First-principles data

We ran r²SCAN+rVV10 on CsTb2Ag3Te5 (Cmcm) (remark: 4f levels left out) and found that its theoretical energy band gap is 1.25 eV.
When CaScAu2Ga2 (P-3m1) is calculated with r2SCAN meta-GGA, the interband ε_2 at 3 eV is 14 and the interband ε_2 at 5 eV is 8.4.